Q: What does DFT (PBEsol) give for the (010) surface of YAlO3 in Pmc21 (11.3 Å film)?
A: The ionization energy is 6.18 eV.

Q: What does optB88-vdW give for a neutral germanium monovacancy (VGe) (site 2 of 12) in rhombohedral Ge6C in #160 (supercell of 42 atoms)?
A: The density of states within about 0.4 eV of the Fermi level is 0.191 states/eV per atom.

Q: What does DFT (PBEsol) give for trigonal Ta2NbWC2 in #156?
A: The elastic constant C33 is 509.6 GPa, the elastic constant C44 is 131.8 GPa, the Poisson's ratio (Hill average) is 0.272, the longitudinal speed of sound in a polycrystal is 5.868 km/s, the transverse speed of sound in a polycrystal is 3.282 km/s and the elastic Debye temperature is 459.0 K.

Task: estimate the PBEsol+SOC result for antimony incorporated on the selenium sublattice (SbSe) in monoclinic NaAlSe2 in #15 (on 1 of 16 sublattice sites).
Answer: computed widest gap near the Fermi level 1.487 eV and computed gap between filled and empty levels 0.251 eV

Task: estimate the DFT (PBEsol) result for Ta2NbSe3 in R32.
Answer: bulk modulus 175 GPa

Task: estimate the DFT (r2SCAN) result for tetragonal Sr2Cu3Ga4Ge in #115.
Answer: lattice constant a 4.238 Å and lattice constant c 10.64 Å

Task: estimate the hybrid DFT (HSE06) result for phosphorus incorporated on the carbon sublattice (PC) in cubic Ti2C (x_P = 12.5%).
Answer: density of states within about 0.4 eV of the Fermi level 0.356 states/eV per atom

Q: What does DFT (PBEsol) give for a (10-10)-oriented surface of hexagonal Zr3RhGa5 in #189 (17.2-Å-thick slab)?
A: The density of states within about 0.2 eV of the Fermi level is 0.335 states/eV per atom.

Q: What does hybrid DFT (HSE06) give for a neutral silicon monovacancy (VSi) (site 6 of 6) in monoclinic SnGe3Si6 in #8 (supercell of 30 atoms) (remark: doubtful: the moment doesn't fit the electron count, so bands are partly filled on this k-mesh)?
A: The computed gap between filled and empty levels is 0.000 eV, the net spin moment of the cell is 1 μB and the largest spin moment on one atom is 0.119 μB.

Q: What does DFT (PBEsol) give for orthorhombic Ti2NbNi3Cu3Al3 in #44?
A: The density of states within about 0.4 eV of the Fermi level is 0.389 states/eV per atom, the shear modulus (Hill average) is 65.14 GPa, the Young's modulus (Hill average) is 173.5 GPa, the highest zone-centre vibration of the computed cell is 332.6 cm⁻¹, the energy of mixing from TiNiCuAl and NbNiCuAl in the F-43m structure is -15.31 meV/atom and the Poisson's ratio (Hill average) is 0.332.

Task: estimate the hybrid DFT (HSE06) result for Sn substituting for W in BaWO4 in C2/c (1 in 4).
Answer: computed widest gap near the Fermi level 2.701 eV, computed gap between filled and empty levels 2.351 eV, net spin moment of the cell 2 μB and largest spin moment on one atom 0.747 μB

Task: estimate the hybrid DFT (HSE06) result for bromine incorporated on the tellurium sublattice (BrTe) (site 1 of 5) in rhombohedral CdHgZn3Te5 in #160 (on 1 of 20 sublattice sites).
Answer: computed widest gap near the Fermi level 0.905 eV and computed gap between filled and empty levels 0.000 eV

Task: estimate the WC result for a (010)-oriented surface of monoclinic V9W in #11 (8.4-Å-thick slab).
Answer: work function 4.46 eV

Task: estimate the hybrid DFT (HSE06) result for a (110)-oriented surface of tetragonal Hf5C4N in #87 (10.3-Å-thick slab) (remark: doubtful: it includes the strain energy of another functional's geometry).
Answer: surface energy 2.98 J/m2

Task: estimate the DFT (PBEsol) result for gallium incorporated on the indium sublattice (GaIn) in orthorhombic Bi3InSe6 in #36 (on 1 of 4 sublattice sites).
Answer: substitution energy -0.20 eV

Q: What does DFT (LDA) give for a (110) surface slab of IrCoAl2 (≈10 Å thick, Al → Ge substitution at the outermost Al sites)?
A: The computed band gap is 0.00 eV.

Q: What does PET-MAD-S 1.6 (machine-learned potential) give for sodium incorporated on the lead sublattice (NaPb) (next to 6 Te) in monoclinic Pb5STe4 in #12 (on 1 of 15 sublattice sites)?
A: The substitution energy is -1.17 eV.

Task: estimate the DFT (r2SCAN) result for a neutral O vacancy (4-fold site) in CaWO4 in P2/c (24-atom cell, from the pure elements).
Answer: formation energy 5.48 eV

Q: What does DFT (r2SCAN) give for a (10-10)-oriented surface of trigonal CoAg in #164 (7.0-Å-thick slab)?
A: The net magnetic moment is 0.98 μB/atom.

Task: estimate the DFT (LDA) result for a neutral bromine monovacancy (VBr) in tetragonal Cs2RuCl5Br in #107 (36-atom cell, μ_i = μ_i(pure element)) (remark: doubtful: it includes the strain energy of another functional's geometry).
Answer: formation energy 1.84 eV

Q: What does HSE12s give for a (010)-oriented surface of orthorhombic NbFeGe in #62 (7.6-Å-thick slab)?
A: The net magnetic moment is 0.92 μB/atom.

Task: estimate the MS-PBEl result for the (100) surface of In3GaP4 in I-42m (11.5 Å film).
Answer: ionization energy 5.35 eV

Q: What does r²SCAN+rVV10 give for cadmium incorporated on the zinc sublattice (CdZn) (site 2 of 3) in orthorhombic Y2AgZn4Al3 in #21 (on 1 of 12 sublattice sites) (remark: doubtful)?
A: The density of states within about 0.4 eV of the Fermi level is 0.352 states/eV per atom.

Q: What does DFT (r2SCAN) give for a neutral platinum antisite on the magnesium site (PtMg) in tetragonal MgPt5Sn in #123 (supercell of 28 atoms)?
A: The mean outward shift of the defect site's first shell of neighbours is -0.009 Å and the largest shift of a host atom is 0.017 Å.

Task: estimate the rSCAN result for a neutral thallium monovacancy (VTl) in tetragonal Tl2PdBr4 in #123 (supercell of 28 atoms) (remark: doubtful: the result may have an error that comes from the set-up or the analysis).
Answer: computed widest gap near the Fermi level 0.959 eV

Q: What does DFT (LDA) give for a neutral N interstitial in Y3Sc5N8 in Cm (32-atom cell, from the pure elements) (remark: doubtful: it includes the strain energy of another functional's geometry)?
A: The formation energy is 1.39 eV.

Task: estimate the HISS result for a (100)-oriented surface of tetragonal ScPd7As2 in #139 (4.0-Å-thick slab) (remark: doubtful: it includes the strain energy of another functional's geometry).
Answer: surface energy 1.23 J/m2

Task: estimate the optB88-vdW result for a neutral tantalum monovacancy (VTa) in tetragonal Ta2Nb2Mn in #139 (supercell of 25 atoms).
Answer: density of states within about 0.4 eV of the Fermi level 1.030 states/eV per atom

Task: estimate the DFT (r2SCAN) result for a neutral tin antisite on the magnesium site (SnMg) (13-fold site) in hexagonal Mg6CoSn2 in #189 (supercell of 27 atoms) (remark: doubtful).
Answer: net spin moment of the cell 2.358 μB

Task: estimate the vdW-DF-C09 result for a 2D form of monoclinic Hf2ZrS2Se4 in #12 (2 ML) (remark: doubtful).
Answer: mean electron effective mass 0.37 m_e

Task: estimate the DFT (r2SCAN) result for a neutral hafnium monovacancy (VHf) (12-fold site) in monoclinic Hf5Zr3N2 in #15 (supercell of 40 atoms).
Answer: mean outward shift of the defect site's first shell of neighbours 0.032 Å and largest shift of a host atom 0.081 Å

Task: estimate the DFT (r2SCAN) result for a (100)-oriented surface of tetragonal MgCu2SiS4 in #121 (8.1-Å-thick slab).
Answer: surface energy 1.10 J/m2